Crystal & Space group & Method & Result \\
\hline
Tm3B5O12 & Pmna & r2SCAN meta-GGA & n(Tm 5d) per atom summed over filled states 1.2; occupied Tm 5d band centre relative to the VBM -3.19 eV; n(B 2p) per atom summed over filled states 1.0; occupied B 2p band centre relative to the VBM -5.47 eV; n(O 2p) per atom summed over filled states 4.9; occupied O 2p band centre relative to the VBM -3.12 eV \\
Zr2Ag2GeSiAs2 & P-4m2 & r2SCAN meta-GGA & n(Zr 4d) per atom summed over filled states 3.1; occupied Zr 4d band centre relative to E_F -2.91 eV; n(Ag 4d) per atom summed over filled states 9.8; occupied Ag 4d band centre relative to E_F -5.52 eV; n(Ge 4s) per atom summed over filled states 1.4; occupied Ge 4s band centre relative to E_F -8.93 eV \\
C8H16N6NiO4 & P21/c & r²SCAN+rVV10 & n(Ni 3d) per atom summed over filled states 8.5; occupied Ni 3d band centre relative to the VBM -1.33 eV; n(C 2p) per atom summed over filled states 2.3; occupied C 2p band centre relative to the VBM -6.88 eV; n(O 2p) per atom summed over filled states 4.1; occupied O 2p band centre relative to the VBM -5.78 eV \\
BaSr2Ca2 & P4/mbm & r2SCAN meta-GGA & n(Ba 5p) per atom summed over filled states 6.0; occupied Ba 5p band centre relative to E_F -14.82 eV \\
Y4PdGa3 & Pmm2 & r2SCAN meta-GGA & n(Ga 4p) per atom summed over filled states 2.5; occupied Ga 4p band centre relative to E_F -1.79 eV \\
CeMgPt & P-62m & r2SCAN meta-GGA & n(Ce 5d) per atom summed over filled states 2.4; occupied Ce 5d band centre relative to E_F -2.40 eV; n(Ce 4f) per atom summed over filled states 1.2; occupied Ce 4f band centre relative to E_F -0.26 eV; n(Pt 5d) per atom summed over filled states 9.1; occupied Pt 5d band centre relative to E_F -3.50 eV \\
Pd3Zn4 & R-3m & r2SCAN meta-GGA & n(Pd 4d) per atom summed over filled states 9.6; occupied Pd 4d band centre relative to E_F -3.27 eV; n(Zn 3d) per atom summed over filled states 10; occupied Zn 3d band centre relative to E_F -7.31 eV \\
CrNi5Ir2 & Pbam & r2SCAN meta-GGA & n(Cr 3d) per atom summed over filled states 5.0; occupied Cr 3d band centre relative to E_F -2.36 eV; n(Ni 3d) per atom summed over filled states 8.8; occupied Ni 3d band centre relative to E_F -2.17 eV; n(Ir 5d) per atom summed over filled states 8.0; occupied Ir 5d band centre relative to E_F -3.65 eV \\